- VCo2Ni [P4/mmm]: r2SCAN meta-GGA shear modulus 131 GPa, Young's modulus E 324 GPa
- LiMg₇ intermetallic [P-6m2, no. 187]: r2SCAN meta-GGA shear modulus 23 GPa, Young's modulus E 57 GPa
- beta-K2SO4-type K₂SeO₄: r²SCAN+rVV10 shear modulus 12 GPa, Young's modulus E 31 GPa
- LaPt₄In₆ intermetallic [I-42m, no. 121]: r²SCAN+rVV10 shear modulus 56 GPa, Young's modulus E 144 GPa